| Crystal | Symmetry | Case | Functional | Result |
|---|---|---|---|---|
| Ca2Be2SiN4 | P21 | no spin | GGA-PBE | volumetric mass density 3.03 g cm⁻³; crystal binding energy relative to isolated atoms 5.12 eV/atom |
| K3Co2F7 | I4/mmm | - | r2SCAN+U | volumetric mass density 3.50 g cm⁻³; energy relative to the most stable decomposition products -1 meV per atom |
| Tl₃Zr₂Br₉ | P6₃/m | - | rev-vdW-DF2 | volumetric mass density 5.65 g cm⁻³; energy relative to the most stable decomposition products 25 meV per atom |
| Cs₂KTiF₆ | I4/mmm | - | r²SCAN | volumetric mass density 4.12 g cm⁻³; energy relative to the most stable decomposition products -47 meV per atom; crystal binding energy relative to isolated atoms 4.58 eV/atom |